Task: estimate the r²SCAN result for GeLa4Pd3 (No. 25).
Answer: ε″ (interband, 0.5 eV) 39, ε″ (interband, 0.75 eV) 33, ε″ (interband, 1 eV) 29, ε″ (interband, 1.25 eV) 26, ε″ (interband, 1.5 eV) 25 and ε″ (interband, 2 eV) 16

Q: What does r²SCAN give for antiperovskite Mn3IrN (Pm-3m)?
A: The ε″ (interband, 0.5 eV) is 51, the ε″ (interband, 0.75 eV) is 44, the ε″ (interband, 1 eV) is 34, the ε″ (interband, 1.25 eV) is 32, the ε″ (interband, 1.5 eV) is 29 and the ε″ (interband, 2 eV) is 23.

Task: estimate the r2SCAN+rVV10 result for Pt3Au3Te8 (R-3m).
Answer: ε″ (interband, 0.5 eV) 48, ε″ (interband, 0.75 eV) 34, ε″ (interband, 1 eV) 27, ε″ (interband, 1.25 eV) 22, ε″ (interband, 1.5 eV) 18 and ε″ (interband, 2 eV) 14

Q: What does r²SCAN give for Ga2Sc2Sn (No. 127)?
A: The ε″ (interband, 3 eV) is 14 and the ε″ (interband, 5 eV) is 9.6.

Q: What does r²SCAN give for Ag2Mg3Sc (No. 194)?
A: The ε″ (interband, 3 eV) is 9.8 and the ε″ (interband, 5 eV) is 3.4.

Task: estimate the r²SCAN result for Cu4Sn12Sr (No. 204).
Answer: ε″ (interband, 3 eV) 12 and ε″ (interband, 5 eV) 4.4

Task: estimate the r²SCAN result for CrPtZr2 (No. 123).
Answer: ε″ (interband, 0.5 eV) 65, ε″ (interband, 0.75 eV) 40, ε″ (interband, 1 eV) 29, ε″ (interband, 1.25 eV) 28, ε″ (interband, 1.5 eV) 28 and ε″ (interband, 2 eV) 24

Task: estimate the r²SCAN result for La3CoGa (C2/m).
Answer: ε″ (interband, 3 eV) 15 and ε″ (interband, 5 eV) 6.6

Q: What does r²SCAN give for Ge6Ir7Y4 (No. 229)?
A: The ε″ (interband, 3 eV) is 18 and the ε″ (interband, 5 eV) is 12.

Q: What does r²SCAN give for HgLi4Mg2Tl (No. 115)?
A: The ε″ (interband, 0.5 eV) is 67, the ε″ (interband, 0.75 eV) is 36, the ε″ (interband, 1 eV) is 15, the ε″ (interband, 1.25 eV) is 8.1, the ε″ (interband, 1.5 eV) is 4.4 and the ε″ (interband, 2 eV) is 1.9.

Q: What does r²SCAN give for CoFe4PtSi2 (No. 115)?
A: The ε″ (interband, 3 eV) is 11 and the ε″ (interband, 5 eV) is 9.0.

Task: estimate the r²SCAN result for CuNi2Sb (No. 139).
Answer: ε″ (interband, 3 eV) 11 and ε″ (interband, 5 eV) 9.5

Q: What does r²SCAN give for Au2NSr4 (No. 139)?
A: The ε″ (interband, 0.5 eV) is 22, the ε″ (interband, 0.75 eV) is 14, the ε″ (interband, 1 eV) is 22, the ε″ (interband, 1.25 eV) is 21, the ε″ (interband, 1.5 eV) is 8.7 and the ε″ (interband, 2 eV) is 5.7.

Q: What does r²SCAN give for Au4InMg (No. 65)?
A: The ε″ (interband, 3 eV) is 6.7 and the ε″ (interband, 5 eV) is 4.3.

Q: What does r²SCAN give for AgAlY (No. 62)?
A: The ε″ (interband, 0.5 eV) is 44, the ε″ (interband, 0.75 eV) is 46, the ε″ (interband, 1 eV) is 37, the ε″ (interband, 1.25 eV) is 29, the ε″ (interband, 1.5 eV) is 20 and the ε″ (interband, 2 eV) is 11.

Q: What does r²SCAN give for Co3Sn2Y (No. 191)?
A: The ε″ (interband, 0.5 eV) is 58, the ε″ (interband, 0.75 eV) is 45, the ε″ (interband, 1 eV) is 37, the ε″ (interband, 1.25 eV) is 26, the ε″ (interband, 1.5 eV) is 19 and the ε″ (interband, 2 eV) is 18.

Q: What does r²SCAN give for B4NiTi (No. 191)?
A: The ε″ (interband, 0.5 eV) is 72, the ε″ (interband, 0.75 eV) is 50, the ε″ (interband, 1 eV) is 37, the ε″ (interband, 1.25 eV) is 28, the ε″ (interband, 1.5 eV) is 22 and the ε″ (interband, 2 eV) is 17.

Task: estimate the r²SCAN result for As2CoRuSr (No. 119).
Answer: ε″ (interband, 0.5 eV) 20, ε″ (interband, 0.75 eV) 14, ε″ (interband, 1 eV) 23, ε″ (interband, 1.25 eV) 24, ε″ (interband, 1.5 eV) 21 and ε″ (interband, 2 eV) 16

Q: What does r2SCAN+rVV10 give for Sc3Te4 (No. 55)?
A: The ε″ (interband, 3 eV) is 8.5 and the ε″ (interband, 5 eV) is 7.6.

Task: estimate the r²SCAN result for Al3Ir2Pd (No. 123).
Answer: ε″ (interband, 3 eV) 8.6 and ε″ (interband, 5 eV) 6.9

Task: estimate the r²SCAN result for Cu3Ga5La2 (No. 72).
Answer: ε″ (interband, 3 eV) 12 and ε″ (interband, 5 eV) 8.0

Task: estimate the r²SCAN result for CdNNi3 (No. 221).
Answer: ε″ (interband, 3 eV) 11 and ε″ (interband, 5 eV) 11

Task: estimate the r²SCAN result for AlIr4La2Sn3 (No. 115).
Answer: ε″ (interband, 0.5 eV) 42, ε″ (interband, 0.75 eV) 42, ε″ (interband, 1 eV) 26, ε″ (interband, 1.25 eV) 27, ε″ (interband, 1.5 eV) 20 and ε″ (interband, 2 eV) 17

Q: What does r²SCAN give for NbRuTi (No. 63)?
A: The ε″ (interband, 0.5 eV) is 33, the ε″ (interband, 0.75 eV) is 36, the ε″ (interband, 1 eV) is 32, the ε″ (interband, 1.25 eV) is 36, the ε″ (interband, 1.5 eV) is 36 and the ε″ (interband, 2 eV) is 38.